Computed values

formula & symmetry & functional & V/N [A^3/atom] \\
\hline
Ca2SbO3(OH)3 & Cm & r2SCAN & 12 \\
Nb5Sb2Te2 & C2/m & r2SCAN & 22 \\
HfTiBr4 & Pmmn & r2SCAN+D4 & 24 \\
OsBe2 & Fd-3m & r2SCAN & 10 \\